First-principles data

## monoclinic Bi2Se2IBr [Pm]
optPBE-vdW results
calculated Eg: 1.26 eV

## triclinic NSe2O [P-1]
TASK results
calculated smallest valence-to-conduction band gap at the same k-point: 1.749 eV

## rhombohedral Ba6MgZnO8 [R32]
PBEsol results
total (electronic + ionic) dielectric constant: 30.7

## GaB2P3 [P3m1], -1.6% biaxial strain in the (0001) plane
TM results
mean atomic volume: 13.7 Å^3/atom